Simulation summary

Calculations on P on the O site in LiH2OCl (Pmma) (1-in-8 replacement) with r2SCAN meta-GGA (remark: doubtful) yield a largest on-site spin moment of 0.124 Bohr magnetons.

With DFT (PBEsol), we obtain for Ta2W2C3Si(010) surface (C2/m) (7.7 Å thick film) an average DOS within approximately ±0.2 eV of the Fermi level of 0.468 states/eV per atom.

With SevenNet-l3i5 (machine-learned potential), we obtain for CaZrV2O8 (I-4m2) a stiffness matrix element C44 of 38.32 GPa, a Poisson's ratio νH in the Hill approximation of 0.340, a speed of sound (longitudinal, polycrystalline) of 7.100 km/s, a S-wave velocity of the polycrystalline material of 3.496 km/s and an elastic-constant Debye temperature TD of 495.1 K.

With r2SCAN meta-GGA, we obtain for a (100) film of YTi2Ir2 (about 8 Å thick (on the ordered crystal's own axes), with Rh for the outermost Ir) (remark: doubtful) a work function of 3.75 eV.